Calculated properties

HgZn2SeTe2 (space group P3m1), +1.5% biaxial strain in the (10-10) plane by PET-OMAD-S (machine-learned potential) (remark: without LO-TO splitting) -> highest optical phonon frequency at Γ 205 cm-1
orthorhombic HfZrTi2O8 (space group Pmmm), +1% biaxial strain in the (001) plane by DFT (PBE) (remark: doubtful) -> CBM effective mass 1.03 m0